First-principles data

We ran ωB97M-V/SMD//B3LYP-D4 with no outer waters on aqueous [Cu(HS)(H2O)4]⁺ (square pyramidal, doublet; ligand, in any protonation state: sulfide) and found that its Wiberg bond order from Cu to HS is 0.51, its minimum copper–water Wiberg bond index is 0.07 and its largest Wiberg index between copper and any aqua ligand is 0.16.